Calculated properties

formula, space group, case, method, theoretical band gap [eV]
Ga3Ag2LiO6, C2/m, -, HSE06, 2.54
CuPN2, I-42d, -, HSE06, 3.31
GaZnAgSr, R3m, -, HSE06, 0.00
KSnBr3 (potassium tin tribromide), R3c, -, r²SCAN0, 4.14
TaRhBa2O6, Fm-3m, -, PBE0-1/3, 4.82
cubic CdO2, Pa-3, -, HSE06, 3.16
Ag3SO4F, P-43m, -3% uniaxial strain along [110], DD-RSH-CAM, 4.76
HfSSe, P21/m, -, GW (G0W0@HSE06), 1.84